HSE06 predicts that an interface-adjacent O vacancy in the Al2O3/4H-SiC(0001) heterostructure (1.8 Å into the amorphous Al2O3 from interface 2, the C face, (000-1), of 4H-SiC against Al2O3, at a site bonded to 3 Al, Fermi level at the VBM of 4H-SiC, against O2 molecules) (remark: one site in one model; not converged with the cell's size; not checked against measurements) has a formation energy for a defect charge of -2 of 11.41 eV.
RPBE//rev-vdW-DF2 gives the reaction Al(CH3CH(CH2)CH3)(Cp)* → Al(Cp)* + CH3CH(CH2)CH3* on Al-terminated Al3Ti(110) (remark: this method puts whole depositions too far uphill) a reaction energy with each species adsorbed separately of -0.29 eV.
scalar-relativistic r2SCAN predicts that an isolated pair of neutral Sn and I atoms (lowest electronic state found) has an E(HOMO) at a distance of 1.4 Å of -2.84 eV, an E(HOMO) at a distance of 1.5 Å of -2.94 eV, an E(HOMO) at a distance of 1.6 Å of -3.02 eV, an E(HOMO) at a distance of 1.8 Å of -3.20 eV, an E(HOMO) at a distance of 2 Å of -3.41 eV and an E(HOMO) at a distance of 2.2 Å of -3.66 eV.
rev-vdW-DF2 gives the reaction CH2CO* → CH2C* + O* on Ir(111) a r(C···O) of the scissile bond in the transition structure of 1.86 Å, a ν‡ (magnitude of the imaginary frequency, fixed slab) of 473 cm⁻¹, a net charge on the adsorbate at the saddle point (Bader partitioning) of -0.79 e and a zero-point energy correction to the forward activation energy of -0.06 eV.
r2SCAN gives P substituting for Co at the coincidence interface of Si-terminated CoSi2(111) with Ru(0001) (area per solute 0.86 nm², surface cell ratio 7:13, relative rotation 5.2°, residual Ru strain 2% / 2%) (remark: not checked against measurements; an idealized interface, with no sites tried inside the Ru; the conductor would break within itself first) an E_FS^seg, bulk CoSi2 substitutional site to CoSi2 fracture surface (negative if bound) of -1.50 eV.
r2SCAN+rVV10 gives HNMe2 adsorbed on amorphous SiO2 with 4.1 OH per nm² (coverage 0.69 per nm², reacted: C2H8N (with H from the surface, unbound)) (remark: this method missed its lab check; one small patch, and a learned potential made the glass; the surface is metastable, as it has a lower form; other products may be lower) a reactive adsorption energy E_ads vs. gas-phase adsorbate (more negative = stronger binding) of -1.06 eV.
r2SCAN+rVV10 gives Ti (single atom) / free-standing pristine 1L 1H-WSe2 (at the site where it adsorbs) a Bader partial charge of titanium of 0.81 e, a Hirshfeld moment on Ti of 2.60 Bohr magnetons, a total spin moment M_tot of 4 Bohr magnetons, a shortest Ti-Se distance of 2.54 Å and a shortest Ti-W distance of 3.29 Å.
LDA gives Ca-Zr co-doped wurtzite GaN with 4.17% Ca and 4.17% Zr on the cation sites (unstressed single-domain crystal, disorder represented by a single Ga44Ca2Zr2N48 quasirandom cell) (remark: not checked against measurements) an e33 of 1.06 C/m², an e31 of -0.49 C/m², an e15 of -0.33 C/m² and an e31,f of -0.83 C/m².
transition-state theory on rev-vdW-DF2//r2SCAN+rVV10 predicts that the reaction [C4H9S]* + RuCp2 → C5H5* + [C4H9S]Ru(C5H5) (RuCp2 = bis(cyclopentadienyl)ruthenium) at a full inhibitor layer of butanethiol (bound by BuSH → C4H9S* + ½ H2; 5.6 per nm²), less one molecule per cell, on clean TiN(100) (1.78 nm² periodic slab, gas held at 10 Pa) (remark: not checked against measurements; from a constrained structure, not a true saddle; the final products' energy is unknown; the reference layer relaxed to a lower form; with estimated vibrations) has a log10 of the site-normalized net reaction rate in s⁻¹ at 150 °C, with competing channels neglected of -50.0, a log10 of the site-normalized net reaction rate in s⁻¹ at 250 °C, with competing channels neglected of -40.4 and a log10 of the site-normalized net reaction rate in s⁻¹ at 350 °C, with competing channels neglected of -33.8.
scalar-relativistic MP2 gives a free pair of neutral niobium and barium atoms (collision: head-on, energy: CM frame, electronic state: lowest found) (remark: not checked against measurements) a r_min(E = 1 eV) of 2.081 Å, a r_min(E = 3 eV) of 1.966 Å, a r_min(E = 10 eV) of 1.768 Å, a r_min(E = 30 eV) of 1.537 Å, a r_min(E = 100 eV) of 1.250 Å and a r_min(E = 300 eV) of 0.977 Å.
r2SCAN+rVV10 predicts that a parallel bilayer of BN sliding from Ab Bc to Ab Ca stacking (at +2% biaxial strain, sites lettered from the bottom, anions in capitals) (remark: not checked against measurements) has a shear domain-wall energy per unit length in the FK model of 0.761 eV/nm, an E_DW (tensile wall, FK model) of 1.174 eV/nm and a tensile domain wall width (Frenkel-Kontorova model) of 10.15 nm.
PBEsol + Boltzmann transport gives Li2PdAl (No. 216) (remark: the same calculation in r2SCAN missed its lab check) a carrier mean free path of the electrons at 295 K, as the ρλ product over the electron-phonon resistivity of 11.3 nm and a current-weighted electron mean free path at 295 K of 12.0 nm.
LDA gives polar orthorhombic (Pca21) ZrO2 with Al on 6.25% of the cation sites and compensating vacancies on 1.56% of the O sites ((001) film at 0% biaxial strain, one quasi-random Zr30Al2O63 cell, single domain, axis 1 the long one and 3 along the polarization as counted from fluorite) (remark: not checked against measurements) an elastic constant C11 of 348 GPa, an elastic constant C22 of 390 GPa, an elastic constant C33 of 394 GPa, an elastic constant C23 of 137 GPa, an elastic constant C13 of 117 GPa and an elastic constant C12 of 143 GPa.
ωB97X-D3(BJ) predicts that gaseous AlMe(CF3)⁺ (singlet, rearranged, cation of: methyl(trifluoromethyl)aluminium) has a zero point energy (ZPE) of 1.341 eV.
ωB97M-V/C-PCM//B3LYP-D4 gives the attack of NH3(aq) that breaks the Si–N bond of Si(OH)3-NHSiH3 (a cluster representing silicon nitride) (1 M etchant, 3 more waters treated explicitly, associative channel) (remark: this method missed its lab check; the change with temperature is unreliable; ωB97M-V's Si-N barriers are far below those from measured etch rates) a base-10 logarithm of the per-bond Eyring rate in s⁻¹ at 80 °C and an etchant concentration of 1 mol L⁻¹ of -1.6.
PBEsol predicts that orthorhombic Pca2_1 ZrO2 with Gd and Ge on 12.5% and 6.25% of the cation sites and compensating V_O on 3.12% of the O sites (cell and ions relaxed to zero stress, single Zr26Gd4Ge2O62 SQS cell, single-domain state, 1 along the long axis, 3 along P measured from the fluorite phase) (remark: not checked against measurements; the polar phase is strongly distorted) has an e31 of 1.41 C/m², an e32 of -0.54 C/m², an e15 of 0.10 C/m² and an e24 of 0.82 C/m².
r2SCAN predicts that the recoil ejection of SiF from the surface of F-substituted Cl:Si(100)-(2×1) (3.4 F/nm² replacing Cl, originally one Cl per dimer atom) (recoil group: whole SiF, direction: outward normal, Si-Si bonds to surface: 3, depth of group's Si below highest atom: 1.93 Å, cell: 1.18 nm², temperature: 0 K) has a mean length of its Si-Si bonds to the surface (before the kick) of 2.37 Å, a Si-F bond length within the group (before the kick) of 1.61 Å and a pre-recoil total Bader charge of the fragment of -0.02 e.
LDA gives HfO2 in the monoclinic P21/c phase (on a (001) polar-phase template at +1% epitaxial strain, each phase in its own minimum-energy orientation) (remark: not checked against measurements) a min(a_pc, b_pc, c_pc) of 5.027 Å, a second-longest pseudocubic lattice parameter of 5.171 Å and a longest edge of the pseudocubic cell of 5.234 Å.
r2SCAN gives the point defect Cu_C in C (No. 227) (net charge: -1, number of unpaired electrons: 2) (remark: rough, as its spin state depends on the k-points) a Cu off-site displacement Δr of 0.08 Å.
harmonic transition-state theory on RPBE//rev-vdW-DF2 gives the surface reaction Si2H6* + Br* → SiH3SiH2* + HBr* on the Si-terminated TaSi2(10-12) surface (remark: an adsorbate has partly split) a 200 °C forward rate constant per site at unit coverages, log10(k/s⁻¹) of 0.6, a 300 °C forward rate constant per site at unit coverages, log10(k/s⁻¹) of 3.0 and a 400 °C forward rate constant per site at unit coverages, log10(k/s⁻¹) of 4.6.
PBE0-D4//rev-vdW-DF2 predicts that solid Sn4(C5H2F6O4)2 (C5H2F6O4 has SMILES [O-]C([O-])(CC([O-])([O-])C(F)(F)F)C(F)(F)F) (2 formula units per primitive cell of the I41/a molecular crystal) (remark: the same calculation in rev-vdW-DF2 missed its lab check on differences between like compounds) has a ΔE_sub (static, no vibrations) of 138.5 kJ mol⁻¹, an estimated sublimation enthalpy ΔH_sub at 298 K (static ΔE_sub − 2RT) of 133.6 kJ mol⁻¹ and a D4 dispersion contribution to the static sublimation energy of 145.6 kJ mol⁻¹.
transition-state theory on optB88-vdW//r2SCAN+rVV10 gives the reaction [C8H18O3P]* + Mo(CO)6 → [C8H18O3P]Mo(CO)5* + CO at a full inhibitor layer of octylphosphonic acid (bound by OctPO3H2 → PC8H18O3* + ½ H2; 5.4 per nm²), less one molecule per cell, on bare W(110) slab (1.48 nm² periodic slab, gas held at 10 Pa) (remark: not checked against measurements; from a constrained structure, not a true saddle; the reference layer relaxed to a lower form; with estimated vibrations) a log k (base 10, k in s⁻¹) for the surface reaction from the adsorbed state at 250 °C of -38.6.
rev-vdW-DF2 gives the reaction Rh(Me-amd)* + H* → Rh* + HMe-amd* on Rh(111) (HMe-amd: N,N'-dimethylacetamidine, Me-amd: N,N'-dimethylacetamidinate) (remark: this method puts whole depositions too far uphill) a reaction energy with each species adsorbed separately of 0.08 eV.
r2SCAN ΔSCF on r2SCAN+rVV10 geometries predicts that an O atom (bonded to C, and to Al of the surface) of intact adsorbed EtCOOH on pristine α-Al2O3(0001) (at a coverage of 0.73/nm²) (remark: not checked against measurements; at best metastable, as a reacted form is lower) has an initial-state part of the O 1s shift (relative to O bonded to C in gaseous EtCOOH) of 2.40 eV.